DFT results

With r2SCAN+rVV10, we obtain for the band of the antisymmetric Si-N stretch of NH bonded to two Si (the lower in wavenumber of 2 such; one mode per cell) at the reacting site after the step N-H* + Si(nPr)Cl3 → N-Si(nPr)Cl2* + HCl on β-Si3N4(0001) with 6.0 NH2 and 6.0 NH per nm² (1.5 nm² cell) (remark: such values missed their lab check in r2SCAN+rVV10; the product may have lower forms; less sure, as it couples to atoms that were held) a ν̃_harm of 936 cm^-1.

Calculations on the band of the O-H stretch of weakly hydrogen-bonded OH bonded to Si (2 modes per cell) at the reacting site before the step B-O-H* + HfCl4 → B-O-HfCl3* + HCl (earlier: BCl3 binds at O-H and loses Cl as HCl, then H2O replaces the grafted group's Cl with OH, releasing HCl (twice)) on α-cristobalite SiO$_2$(101) slab bearing 4.9 single silanols (≡Si-OH) per square nanometer of surface (1.6 nm² surface cell) with rev-vdW-DF2 (remark: such values missed their lab check in r2SCAN+rVV10) yield an intensity-weighted mean harmonic frequency of 3606 cm^-1.

Calculations on the band of the scissor of BH2 bonded to two Si (one mode per cell) at the reacting site after the step BH3(g) → BH2* + H* (at neighbouring atoms of two dimers in one row (bare Si and bare Si)) on otherwise H-covered Si(001)-2×1 (2.4 nm² cell) with rev-vdW-DF2 (remark: the product may have lower forms) yield a ν̃_harm of 1062 cm^-1.

Calculations on P on a lattice site complexed with Bi on a lattice site in Ge (at the measured lattice, charge 0, C3v symmetry, local vibrational mode: the only one, 2-fold degenerate) with GGA-PBEsol yield a harmonic vibrational frequency (64-site supercell, single k-point) of 352 cm^-1.

With HSE06 at r2SCAN's lattice, we obtain for an O self-interstitial complexed with a W-on-In substitution in cubic In$_2$O$_3$ (charge +3, C1 symmetry, local vibrational mode: the only one found about its light atoms, mainly a stretch of O-O) (remark: its lab check passed, but had no case like this) a ν$_{harm}$ of 1013 cm^-1.

Calculations on the band of the bend of OH bonded to Hf and two Zr (mixed with the bend of OH bonded to two Zr; the higher in wavenumber of 2 such; one mode per cell) at the reacting site after the step O-H* + HfCl4 → O-HfCl3* + HCl on hydroxylated (001) surface of monoclinic ZrO$_2$ with 7.5 bridging OH groups per nm² (1.1 nm² surface cell) with r2SCAN+rVV10 (remark: such values missed their lab check in r2SCAN+rVV10; the product may have lower forms) yield a ν̃_harm of 768 cm^-1.

With RPBE at r2SCAN's lattice, we obtain for a Si-on-Hf substitution complexed with a C-on-O substitution in ferroelectric orthorhombic HfO$_2$ (charge +2, at a 4-fold site of O, C1 symmetry, local vibrational mode: the highest of 3, shared by the defect's C and Si) (remark: its lab check passed, but had no case like this; the structure may be metastable in r2SCAN) a harmonic vibrational frequency (96-site supercell, single k-point) of 945 cm^-1.

With r²SCAN, we obtain for a Si-on-La substitution complexed with a Si-on-La substitution in hexagonal La$_2$O$_3$ (charge 0, C1 but nearly Cs symmetry, local vibrational mode: the highest of 6, mainly a stretch of O-Si) (remark: its lab check passed, but had no case like this) a ν$_{harm}$ of 864 cm^-1, a harmonic LVM frequency (²⁸Si → ³⁰Si at both defect Si atoms) of 850 cm^-1 and a harmonic vibrational frequency with ¹⁸O substituted for ¹⁶O at an O site 1.64 Å from the defect Si atom of 851 cm^-1.

With r2SCAN+rVV10, we obtain for the band of the rock of CH3 bonded to Ru (the lower in wavenumber of 2 such; one mode per cell) at the reacting site after the step InMe3 → InMe2* + Me* on Ru(0001), with a quarter layer of O in hcp hollows (2×2) (1.0 nm² cell) (remark: such values missed their lab check in r2SCAN+rVV10; the product may have lower forms) a ν̃_harm of 611 cm^-1 and a harmonic frequency of the deuterated isotopologue (D replacing H) of 460 cm^-1.

Calculations on a Te vacancy defect complexed with a N-on-Te substitution in ZnTe (zinc telluride) (charge +1, Cs symmetry, local vibrational mode: the 3rd highest of 6 found about its light atoms, mainly a stretch of Zn-N) with RPBE at r2SCAN's lattice (remark: the structure may be metastable in r2SCAN; further local modes may be missing) yield a harmonic vibrational frequency (64-site supercell, single k-point) of 460 cm^-1.

Calculations on the band of the O-H stretch of hydrogen-bonded OH bonded to Ga and In (one mode per cell) at the reacting site before the step O-H* + O-AlCl2* → (O)2AlCl* + HCl (earlier: AlCl3 monomer binds at O-H and loses Cl as HCl) on amorphous InGaZnO$_4$ slab bearing 6.9 OH per square nanometer of surface (1.2 nm² surface cell) with GGA-PBEsol (remark: such values missed their lab check in r2SCAN+rVV10; one small patch, and a learned potential made the glass; other bonds also changed, which the equation doesn't show) yield a ν̃_harm of 3121 cm^-1.

With HSE06 at r2SCAN's lattice, we obtain for the H interstitial in zinc-blende ZnS (space group #216) (charge -1, C2v symmetry, local vibrational mode: the highest of 3) a harmonic vibrational frequency (64-site supercell, single k-point) of 1252 cm^-1.